Computed values

According to DFT-r2SCAN, the (100) facet of tetragonal Cr4BiAgO14 [I4, No. 79] (O termination above O, half a plane of O and Cr, from the bulk band edges) has an electron affinity χ of 6.33 eV.
According to r²SCAN+rVV10, Sb8Te9 [R-3m] has a N(EF) with SOC of 0.03 per eV per atom.
According to DFT-r2SCAN, a self-trapped electron in CaAlSiO4F [C2/c] (remark: no self-trapped carrier was found) has a trapping energy E_trap of 0.00 eV.
According to DFT-r2SCAN, the (100) surface of FeB4 [Pnnm] (ending in half a plane of Fe over B) has an electron work function of 5.09 eV.
At the r²SCAN with HSE06 band edges level, interstitial H in alarsite (AlAsO4) shows a no-phonon line energy for hole trapping by the defect in charge state 0 of 4.16 eV, a reorganisation energy λ for hole capture by a centre of charge 0 of 2.32 eV, an emission maximum assuming radiative hole capture by a center of charge 0 of 1.84 eV and a PL FWHM (300 K, hole capture, initial charge 0) of 0.93 eV.
At the DFT-r2SCAN level, the (001) surface of HfTa5C4 [C2/m] (ending in half a plane of Ta over Ta and C) shows an electron work function of 3.44 eV.
At the DFT-r2SCAN level, the (10-14) facet of NZP-type BaTi4P6O24 (Ti2O4 termination above O) shows a specific surface energy of 0.93 J m-2.
At the DFT-HSE06 level, interstitial As in CuAu-I ordered InGaAs2 [P-4m2] shows an E(+/0) - E_VBM of 0.70 eV and a donor ionization energy (+/0) of 0.00 eV.